Calculated properties

α-Al2O3 (R-3c), interstitial Ta, charge +1, spin 1, about S6 symmetry, nucleus: O with 4 Al at 1.84 to 1.98 Å, 4.29 Å from the atom with the most spin, mean of 6 alike / DD-PBE0 on HSE06 geometries / isotropic ¹⁷O hyperfine constant A_iso: -0.75 MHz / anisotropic ¹⁷O hyperfine coupling constant b (A∥ = a + 2b): -0.22 MHz / Voronoi spin population of the atom: 0.002 electrons
m-hafnium oxide, Ti–N complex (Ti_Hf–N_i), charge 0, spin 1/2, about C1 symmetry, nucleus: O with 3 Hf at 2.05 to 2.09 Å, 3.17 Å from the atom with the most spin / HSE06 (remark: this charge is never the stable one) / isotropic ¹⁷O hyperfine constant A_iso: -8.25 MHz / anisotropic ¹⁷O hyperfine coupling constant b (A∥ = a + 2b): -4.56 MHz / eQV_zz/h at the ¹⁷O nucleus: -1.24 MHz / quadrupolar asymmetry parameter ηQ: 0.87 / Voronoi spin population of the atom: 0.024 electrons / s-projected spin magnetization within the atom's PAW sphere: 0.001 electrons
monoclinic gallium oxide, Ca–F complex (CaGa–FO), charge +1, spin 1/2, on the O site with 3 Ga at a mean 1.91 Å and the Ga site with 6 O at a mean 2.00 Å, about C1 symmetry, nucleus: O with 3 Ga at 1.84 to 1.97 Å, 2.79 Å from the atom with the most spin / r²SCAN on HSE06 geometries (remark: in a test radical the isotropic part was over 25% off the all-electron value) / isotropic ¹⁷O hyperfine constant A_iso: -19.2 MHz / anisotropic ¹⁷O hyperfine coupling constant b (A∥ = a + 2b): -17.2 MHz
rutile (titanium dioxide), Al–H complex (Al_Ti–H_i), charge +1, spin 1/2, about C1 symmetry, nucleus: O with 2 Ti at 1.85 to 2.06 Å and 1 Al at 1.95 Å, 2.68 Å from the atom with the most spin / r²SCAN on HSE06 geometries (remark: in a test radical the isotropic part was over 25% off the all-electron value) / isotropic ¹⁷O hyperfine constant A_iso: -8.27 MHz / anisotropic ¹⁷O hyperfine coupling constant b (A∥ = a + 2b): -5.49 MHz